Simulation summary

* hexagonal Zr6SiAs2 [P-62m]: r²SCAN+D3(BJ)+SOC volume 20 Å³/atom
* orthorhombic ordered Ru2Si1.5Ge1.5 [C222]: PET-OMat-S+D3(BJ) (machine-learned potential) volume 14 Å³/atom